At the PET-OMat-S (machine-learned potential) level, Co2Cu3 (R-3m) shows a ΔEf of 0.05 eV/atom.

At the DFT-PBEsol level, BeCd2SSe2 (Imm2) shows a ΔEf of -0.61 eV/atom.

At the DFT-r2SCAN level, Ta2W6NbMo (Amm2) shows a ΔEf of -0.07 eV/atom.

According to DFT (LDA), Sc2HfAs3 (I4/mmm) (remark: doubtful: it includes the strain energy of another functional's geometry) has a ΔEf of -1.33 eV/atom.

According to DFT-r2SCAN, Ca2SnS2Se2 (I4/mmm) has a ΔEf of -1.22 eV/atom.

According to DFT-r2SCAN, Ba2Au2AsSb (P-6m2) (remark: doubtful: it includes the strain energy of another functional's geometry) has a ΔEf of -1.05 eV/atom.

At the PBEsol+D3(BJ) level, CsCuBr2 (P4/nmm) shows a ΔEf of -1.33 eV/atom.

At the DFT-HSE06 level, Fe2MnPdNi4 (P4/mmm) (remark: doubtful: it includes the strain energy of another functional's geometry) shows a ΔEf of -0.13 eV/atom.

According to DFT-PBEsol, MgZnHg2Te4 (I-42m) has a ΔEf of -0.37 eV/atom.

According to DFT (LDA), MgZnSi (P63/mmc) has a ΔEf of -0.03 eV/atom.

At the DFT-r2SCAN level, Sc4Ru (R-3m) shows a ΔEf of -0.26 eV/atom.

According to MACE-MPA-0 (machine-learned potential), Au3Zn (Immm) has a ΔEf of -0.13 eV/atom.

According to MACE-MPA-0 (machine-learned potential), BaCa3Pt6Cu2 (R3m) has a ΔEf of -0.75 eV/atom.

According to DFT-r2SCAN, Pb2MgSnS4 (R-3m) has a ΔEf of -0.82 eV/atom.

At the PET-OMAD-S (machine-learned potential) level, YInSTe (R-3m) (remark: doubtful: it includes the strain energy of another functional's geometry) shows a ΔEf of -1.22 eV/atom.

At the AM05 level, CaPt3B (P4mm) shows a ΔEf of -0.67 eV/atom.

According to DFT-PBEsol, ZrNbO4 (R-3m) has a ΔEf of -2.95 eV/atom.

According to DFT-HSE06, Ga5Al3As8 (R3m) (R3m order with 12% unlike pairs) has a ΔEf of -0.54 eV/atom.

At the DFT-PBEsol level, Fe3Mn2 (I4/mmm) shows a ΔEf of 0.05 eV/atom.

At the r²SCAN+rVV10 level, WMo3S7Te (Pm) shows a ΔEf of -0.91 eV/atom.

At the DFT-r2SCAN level, Cs2HfClBr5 (I4mm) shows a ΔEf of -2.10 eV/atom.

According to MACE-MPA-0 (machine-learned potential), Cu6NbVTe8 (P-4m2) has a ΔEf of -0.30 eV/atom.

According to RPA@r²SCAN, Y2Ni4AlSi3 (P-4m2) (remark: doubtful: it includes the strain energy of another functional's geometry) has a ΔEf of -0.78 eV/atom.

At the MACE-MPA-0 (machine-learned potential) level, ScLiO2 (P63/mmc) shows a ΔEf of -2.98 eV/atom.

According to DFT-PBEsol, Ni5Cu2Sn (I4/mmm) has a ΔEf of -0.09 eV/atom.

According to DFT-r2SCAN, Y4PbPTe2 (Imma) has a ΔEf of -1.42 eV/atom.

According to DFT-r2SCAN, GdTlSe2 (R-3m) has a ΔEf of -1.58 eV/atom.

According to MACE-MPA-0 (machine-learned potential), Ga4Al2NSb5 (Pm) has a ΔEf of -0.05 eV/atom.

According to DFT (LDA), C10H6I6N2O2 (P-1) (remark: doubtful: it includes the strain energy of another functional's geometry) has a ΔEf of -0.18 eV/atom.

According to DFT (LDA), Y2MnNi4Sb3 (P-4m2) (remark: doubtful: it includes the strain energy of another functional's geometry) has a ΔEf of -0.52 eV/atom.

At the DFT-HSE06 level, Mn3FeSn2F12 (C2) shows a ΔEf of -2.60 eV/atom.

According to DFT-r2SCAN, HfZrAl4 (F-43m) has a ΔEf of -0.56 eV/atom.